Calculated properties

MgBeS2 in I-42d, temperature: 300 | r²SCAN+rVV10 | c-axis lattice thermal conductivity at 300 K from the Boltzmann transport equation with r2SCAN: 21.27 W m⁻¹ K⁻¹
Bi2PTe3I3 in P31m | HSE06 with spin-orbit coupling | HSE06-calculated overall uniaxial share of spin polarisation at the conduction band edge: 50 % | valence-band-edge valley splitting calculated with HSE06: 0.000 meV | offset of the smallest direct gap above the band gap from the HSE06 hybrid functional with spin-orbit interaction: 0.01 eV
silver aluminum oxide (AgAlO2) in R-3m | a learned potential, Reuss's bound at 300 K, on a structure that the potential relaxed and DFT didn't | K_R (300 K, MLIP): 168.4 GPa
La2MgO4 in Cmce | PBE0 | electronic contribution to the dielectric constant: 4.15 | lowest zone-centre optical mode frequency: 52 cm-1 | highest phonon frequency at Γ with the non-analytical term correction: 704 cm-1 | mean polar phonon frequency: 107 cm-1
Sc3WN (2 1 1) surface in Pm-3m | r2SCAN meta-GGA | surface energy σ: 1.47 J m⁻²
ordered Mg0.2Zn0.8S in Cmc21 | r²SCAN+rVV10 | V/N: 20.0 A^3/atom
Dy2Se5 in Cmcm | r²SCAN+rVV10 | V/N: 22.8 A^3/atom
SrHfGeO5 in C2/c | r2SCAN meta-GGA | V/N: 14.0 A^3/atom
MoB2S4 in P-6m2 | HSE06, on the structure from r²SCAN+rVV10 | ε_∞ (HSE06): 8.08
Be12GeB6 in P1 | r2SCAN meta-GGA | E_form: 0.02 eV atom⁻¹
Si6As8Se3 in P31m | HSE06 with spin-orbit coupling where it matters, over all directions | electron band mass: 0.37 mₑ
RbAu in F-43m | HSE06 hybrid DFT | theoretical bandgap: 3.37 eV
PbLaSn2SiP3S12 in P1 | HSE06 hybrid DFT | theoretical bandgap: 2.69 eV
Tl2Si2O5 in Pbcn | HSE06 hybrid DFT | V/N: 17.9 A^3/atom
CuSi2P3 (10-11) surface in P31 | r²SCAN+rVV10 (remark: may be polar) | surface energy σ: 1.24 J m⁻²
Zr7TaN8 in Fm-3m | isotropic Eliashberg theory in r²SCAN | superconducting transition temperature from isotropic Eliashberg theory: 17.5 K